Task: estimate the PBE0 result for NaCl-type samarium monosulfide (4f in valence).
Answer: total magnetic moment per atom 3.00 μB per atom

Task: estimate the vdW-DF3-opt2 result for spinel cadmium ferrite (space group Fd3̄m) (remark: in its own antiferromagnetic order).
Answer: total magnetic moment per atom 0.00 μB per atom

Q: What does r2SCAN+D4 give for pentatitanium trisilicide (space group P6₃/mcm)?
A: The total magnetic moment per atom is 0.00 μB per atom.

Task: estimate the r2SCAN+D4 result for alpha-gadolinium dicarbide (remark: in its own antiferromagnetic order).
Answer: total magnetic moment per atom 0.00 μB per atom

Task: estimate the rev-vdW-DF2 result for Cr3Si-type triniobium aluminide.
Answer: total magnetic moment per atom 0.00 μB per atom

Task: estimate the BLYP result for Co₂Sc (space group Fd3̄m).
Answer: total magnetic moment per atom 0.57 μB per atom

Task: estimate the DFT-r2SCAN result for molybdenum pentafluoride (space group C2/m).
Answer: total magnetic moment per atom 0.00 μB per atom

Q: What does HSEsol give for V4O7 (space group P-1) (remark: in its own antiferromagnetic order)?
A: The total magnetic moment per atom is 0.00 μB per atom.

Task: estimate the DFT-PBEsol result for chalcopyrite manganese germanium diphosphide (remark: in its own antiferromagnetic order).
Answer: total magnetic moment per atom 0.00 μB per atom

Task: estimate the AM05 result for B2 cobalt aluminide.
Answer: total magnetic moment per atom 0.00 μB per atom

Q: What does RPBE give for MgCu2-type V₂Zr?
A: The total magnetic moment per atom is 0.00 μB per atom.

Task: estimate the vdW-DF3-opt2 result for marcasite iron ditelluride (space group Pnnm).
Answer: total magnetic moment per atom 0.00 μB per atom

Task: estimate the B3LYP result for L21 GaVNi₂.
Answer: total magnetic moment per atom 0.07 μB per atom

Task: estimate the PBE+U result for nickel sulfate (space group Cmcm) (remark: in its own antiferromagnetic order).
Answer: total magnetic moment per atom 0.00 μB per atom

Task: estimate the vdW-DF-cx result for iron oxychloride (space group Pmmn) (remark: in its own antiferromagnetic order).
Answer: total magnetic moment per atom 0.00 μB per atom

Q: What does rVV10 give for La₃Se₄ (space group I4̄3d)?
A: The total magnetic moment per atom is 0.00 μB per atom.

Q: What does DFT-PBEsol give for Eu9MgB20O41S2 (space group P63/m)?
A: The total magnetic moment per atom is 0.78 μB per atom.

Q: What does MS2 give for V₂CuS₄ (space group Fd3̄m)?
A: The total magnetic moment per atom is 0.27 μB per atom.

Q: What does B3LYP give for potassium ferrite (space group Pbca) (remark: in its own antiferromagnetic order)?
A: The total magnetic moment per atom is 0.00 μB per atom.

Task: estimate the revPBE result for Pb₃Sc₅ (space group P6₃/mcm).
Answer: total magnetic moment per atom 0.00 μB per atom

Task: estimate the r2SCAN+U result for MnPb₂O₄ (space group P4̄2₁c) (remark: in its own antiferromagnetic order).
Answer: total magnetic moment per atom 0.00 μB per atom

Q: What does rev-vdW-DF2 give for MnGeO3 (space group Pbca) (remark: in its own antiferromagnetic order)?
A: The total magnetic moment per atom is 0.00 μB per atom.

Task: estimate the DFT-PBEsol result for olivine lithium nickel phosphate (remark: in its own antiferromagnetic order).
Answer: total magnetic moment per atom 0.00 μB per atom

In experiments on Co (P63/mmc), the saturation moment per atom is 1.715 μB (hexagonal, near 0 K).
Q: What does BLYP give for hcp cobalt?
A: The total magnetic moment per atom is 1.62 μB per atom.

Task: estimate the optB88-vdW result for Th₃Si₂ (space group P4/mbm).
Answer: total magnetic moment per atom 0.00 μB per atom

Q: What does RPBE give for hauerite (manganese disulfide) (space group Pa3̄) (remark: in its own antiferromagnetic order)?
A: The total magnetic moment per atom is 0.00 μB per atom.

Task: estimate the RPBE result for Ir₂EuSi₂ (space group I4/mmm).
Answer: total magnetic moment per atom 1.36 μB per atom

Q: What does DFT-PBE give for Ru₃Ba₄O₁₀ (space group Cmce) (remark: in its own antiferromagnetic order)?
A: The total magnetic moment per atom is 0.00 μB per atom.

Q: What does AM05 give for ilmenite iron(II) titanate?
A: The total magnetic moment per atom is 0.80 μB per atom.

Task: estimate the PBE+U result for PbFeO(BO3) (space group Pnma) (remark: in its own antiferromagnetic order).
Answer: total magnetic moment per atom 0.00 μB per atom

Task: estimate the r2SCAN-L result for hexagonal Pd2Ge (space group P-62m).
Answer: total magnetic moment per atom 0.00 μB per atom

Q: What does HSEsol give for AuNb₃ (space group Pm3̄n)?
A: The total magnetic moment per atom is 0.32 μB per atom.